First-principles data

crystal	space group	case	theory	remark	result
MgSc₂SeSTe₂	P1	on the lattice of MgIn2SeSTe2	PBEsol	-	lowest optical phonon at the zone centre (negative if imaginary) 43.50 cm⁻¹; mean electronic relative permittivity 6.441; long-wavelength refractive index (mean over directions) 2.538
Sr₃Ca₃GeO₈	C2/m	-	PBEsol	-	lowest optical phonon at the zone centre (negative if imaginary) 74.31 cm⁻¹; mean electronic relative permittivity 3.704; long-wavelength refractive index (mean over directions) 1.925
TaCr2	Fd-3m	+2.25% biaxial strain in the (111) plane	PET-OMat-S (machine-learned potential)	-	lowest optical phonon at the zone centre (negative if imaginary) 141.1 cm⁻¹
Ti3IrRhIn3	P-6	-	PET-MAD-S 1.6 (machine-learned potential)	-	lowest optical phonon at the zone centre (negative if imaginary) 77.82 cm⁻¹
BaSrPdAg	Amm2	+2% biaxial strain in the (001) plane, other dimensions held	r2SCAN	-	lowest optical phonon at the zone centre (negative if imaginary) 57.90 cm⁻¹
In₂AlNSb₂	P3m1	-	PET-OMat-S (machine-learned potential)	-	lowest optical phonon at the zone centre (negative if imaginary) 26.30 cm⁻¹
NiZnTe	P4/nmm	-	HISS	-	lowest optical phonon at the zone centre (negative if imaginary) 34.59 cm⁻¹
LuScTe₂BrCl	Pmm2	+3% biaxial strain in the (001) plane, other dimensions held	rVV10	-	lowest optical phonon at the zone centre (negative if imaginary) 48.26 cm⁻¹
MoPt4	I4/m	+0.5% biaxial strain in the (001) plane	PET-OMat-S (machine-learned potential)	-	lowest optical phonon at the zone centre (negative if imaginary) 106.2 cm⁻¹
VInO3	R-3	-	PBEsol	doubtful: differences from other cells or methods may come from unequal k-meshes, smearings or other settings	lowest optical phonon at the zone centre (negative if imaginary) 128.8 cm⁻¹
InZn₄Al₂	C2/m	-	r2SCAN	-	lowest optical phonon at the zone centre (negative if imaginary) 41.58 cm⁻¹
Cu₂HgSiS₄	Pc	+4.5% shear strain between [001] and [010]	HSE06	-	lowest optical phonon at the zone centre (negative if imaginary) 40.48 cm⁻¹
LaTi₂Zn	P4/mmm	-	PBEsol	-	lowest optical phonon at the zone centre (negative if imaginary) 92.92 cm⁻¹
bismuth orthoniobate (BiNbO₄)	I4₁/a	-	r2SCAN	-	lowest optical phonon at the zone centre (negative if imaginary) 70.01 cm⁻¹
4H hexagonal metallic silver	-	+2.4% uniaxial strain along [11-20], other dimensions held	PBEsol	-	lowest optical phonon at the zone centre (negative if imaginary) 50.82 cm⁻¹
cadmium carbodiimide (CdCN₂)	I4̄2d	-	r2SCAN	-	lowest optical phonon at the zone centre (negative if imaginary) 24.95 cm⁻¹
LiIrS₂	P3̄m1	-	PBEsol	-	lowest optical phonon at the zone centre (negative if imaginary) 174.4 cm⁻¹; mean electronic relative permittivity 12.20; long-wavelength refractive index (mean over directions) 3.492
CV₂	P3̄m1	-1.2% uniaxial strain along [11-20]	GFN1-xTB (tight binding)	-	lowest optical phonon at the zone centre (negative if imaginary) 147.9 cm⁻¹
BaScLiSSe₂	Cmcm	+1% biaxial strain in the (100) plane	r2SCAN	-	lowest optical phonon at the zone centre (negative if imaginary) 62.85 cm⁻¹; mean electronic relative permittivity 6.185; long-wavelength refractive index (mean over directions) 2.487
SnSi₂Ge₃	I4̄m2	-	GFN1-xTB (tight binding)	-	lowest optical phonon at the zone centre (negative if imaginary) 45.95 cm⁻¹
VW	Fd-3m	+0.75% biaxial strain in the (111) plane	r2SCAN	-	lowest optical phonon at the zone centre (negative if imaginary) 189.8 cm⁻¹
Sr₆Ag₃AlSn₂	C2	+1% uniaxial strain along [001]	PBEsol	-	lowest optical phonon at the zone centre (negative if imaginary) 26.50 cm⁻¹
LiYSe₂	I4₁/amd	on the lattice of LiYS2	MACE-MPA-0+D3(BJ) (machine-learned potential)	-	lowest optical phonon at the zone centre (negative if imaginary) 70.28 cm⁻¹
In3Al2Bi2	C2/m	on the lattice of In3Ga2Bi2	r2SCAN	doubtful: it relaxed to a cell whose proportions differ from the given one's by over 8%	lowest optical phonon at the zone centre (negative if imaginary) 16.77 cm⁻¹